Calculated properties

Task: estimate the r2SCAN and r2SCAN+rVV10 result for Ag2TeSeS2 [Cc, monoclinic] (remark: signs depend on the cell's orientation).
Answer: electro-optic coefficient r<sub>51</sub> 3.36 pm/V, electro-optic coefficient r<sub>21</sub> -1.35 pm/V, electro-optic coefficient r<sub>62</sub> -0.67 pm/V and electro-optic coefficient r<sub>11</sub> 0.65 pm/V